According to PBEsol on HSE06 geometries, Al on Si's site next to a vacancy of Si in diamond cubic Si (Fd-3m) (charge 0, spin 1/2, about C2h symmetry, nucleus: Si with 4 Si at 2.36 to 2.39 Å, 4.0 Å from the atom with the most spin, mean of 2 alike) (remark: sensitive to the k-mesh; the isotropic part lacks core polarization) has an isotropic ²⁹Si hyperfine coupling a of -5.97 MHz and an axial ²⁹Si hyperfine coupling b (A∥ = a + 2b) of -1.57 MHz.